First-principles data

Compound  Symmetry  Case  Functional  Remark  Result
Hf2Nb4C5  No. 5  -  DFT-PBE  -  lattice constant a 5.574 Å; lattice constant b 9.573 Å; lattice constant c 5.570 Å; density 9.376 g/cm³; mean distance to the nearest neighbour 2.170 Å; β of the conventional cell 110.0 °
W2Se3Te  No. 156  neutral vacant tellurium site, 24-site supercell, all Δμ = 0 relative to the elemental phases  DFT (LDA)  doubtful: it includes the strain energy of another functional's geometry  formation energy 2.52 eV
Co2C  No. 58  -  DFT (LDA)  -  density of states within about 0.2 eV of the Fermi level 0.821 states/eV per atom
rhombohedral Sb2Te3  No. 166  neutral antimony-on-tellurium antisite defect (6-fold site), +2% biaxial (0001) strain, 35-atom supercell, Te-rich conditions  PET-OMat-S+D3(BJ) (machine-learned potential)  -  formation energy 0.96 eV
BiSbTe3  No. 8  -  PBE+D3(BJ)  -  lattice constant a 7.502 Å; lattice constant b 4.329 Å; lattice constant c 10.33 Å; density 7.283 g/cm³; mean distance to the nearest neighbour 3.064 Å; mean distance from Te to its 3 nearest neighbours 3.080 Å
ZnSiCS  No. 160  phosphorus-on-carbon substitution, 1 of 7 replaced  DFT-PBE  -  lattice constant a 3.559 Å; lattice constant c 18.84 Å; mean distance from the doped site to its nearest neighbour 2.146 Å; change in volume per atom 3.678 %
Ga2TeSe  No. 164  free-standing 2D crystal, 3-layer  MS2  doubtful  ionization energy 5.38 eV
NaLiSc2Te4  No. 123  -  DFT-PBE  -  shear modulus (Hill average) 25.23 GPa; Young's modulus (Hill average) 63.93 GPa; elastic constant C11 88.64 GPa; elastic constant C12 16.55 GPa; elastic constant C13 20.96 GPa; elastic constant C33 122.9 GPa
Ni3Zn2Sn2 (001)  No. 12  thickness t = 4.7 Å  DFT (LDA)  -  density of states within about 0.2 eV of the Fermi level 0.814 states/eV per atom
MgAl (001)  No. 227  thickness t = 8.5 Å  DFT-PBEsol  -  mean distance to the nearest neighbour 2.869 Å; distance between the film's outermost nuclei 6.628 Å; shortest distance between two atoms 2.788 Å
Ga3Al2BP6  No. 8  -  PET-OMAD-S (machine-learned potential)  -  bulk modulus 89 GPa
Ag2AlGaAs2I2  C2  (100) surface, 12.3 Å film  PBEsol+D3  -  ionization energy 4.90 eV